Computed values

transition-state theory on ωB97M-V//PBE0-D3(BJ) run on gas-phase reaction WOBr4 + H2 → W(O)HBr3 + HBr (remark: not checked against measurements) finished: log10 of the pseudo-first-order rate coefficient (s⁻¹) at 200 °C under 100 Pa of the co-reactant = -8.3, log10 of the pseudo-first-order rate coefficient (s⁻¹) at 300 °C under 100 Pa of the co-reactant = -6.2, log10 of the pseudo-first-order rate coefficient (s⁻¹) at 400 °C under 100 Pa of the co-reactant = -4.7
transition-state theory on PBE0-D3(BJ) run on gas-phase reaction Bi(NEtMe)3 + H2O → Bi(NEtMe)2(OH) + HNEtMe (remark: not checked against measurements; the barrier from the reactants' complex may be much higher) finished: log10 of the pseudo-first-order rate coefficient (s⁻¹) at 200 °C under 100 Pa of the co-reactant = 2.5, log10 of the pseudo-first-order rate coefficient (s⁻¹) at 300 °C under 100 Pa of the co-reactant = 2.5, log10 of the pseudo-first-order rate coefficient (s⁻¹) at 400 °C under 100 Pa of the co-reactant = 2.5
transition-state theory on CCSD(T)//PBE0-D3(BJ) run on gas-phase reaction NbEt5 + NH3 → NbEt4(NH2) + C2H6 (remark: not checked against measurements; the barrier from the reactants' complex may be much higher) finished: log10 of the pseudo-first-order rate coefficient (s⁻¹) at 200 °C under 100 Pa of the co-reactant = -4.0, log10 of the pseudo-first-order rate coefficient (s⁻¹) at 300 °C under 100 Pa of the co-reactant = -2.9, log10 of the pseudo-first-order rate coefficient (s⁻¹) at 400 °C under 100 Pa of the co-reactant = -2.1
transition-state theory on CCSD(T)//PBE0-D3(BJ) run on gas-phase reaction MoCl4(NCMe)2 + H2 → MoHCl3(NCMe)2 + HCl, NCMe: acetonitrile (remark: not checked against measurements; oxidative addition wasn't searched) finished: log10 of the pseudo-first-order rate coefficient (s⁻¹) at 200 °C under 100 Pa of the co-reactant = -10.7, log10 of the pseudo-first-order rate coefficient (s⁻¹) at 300 °C under 100 Pa of the co-reactant = -8.2, log10 of the pseudo-first-order rate coefficient (s⁻¹) at 400 °C under 100 Pa of the co-reactant = -6.4